r2SCAN+rVV10 gives fluorinated monoclinic ZrO2(-111) (restructured, F-bearing) after a surface uptake of 3.0 HF nm⁻² (simulation cell with a 1.33 nm² cross-section parallel to the surface) (remark: a rebuilt layer, which a real surface needn't reach; from a provisional projection) a ⟨ICOHP⟩ of intact O–Zr back bonds, before modification, surface O sites taking up 1 added H of -4.63 eV and a mean ICOHP of remaining oxygen–zirconium back bonds after the modification at surface O attached to 1 added H of -3.20 eV.